First-principles data

| Crystal | System | Method | Remark | Sb 3d core-level shift relative to the perfect crystal [eV] |
|---|---|---|---|---|
| zinc blende GaSb | pair made of a gallium monovacancy and an interstitial hydrogen atom, charge -2, atom: Sb with 1 H at 1.70 Å and 3 Ga at 2.65 to 2.66 Å, 1.7 Å from the defect | HSE06 ΔSCF on r2SCAN geometries | such values missed their lab check, which had only other elements; one k-point can split like atoms by about 0.3 eV | -0.04 |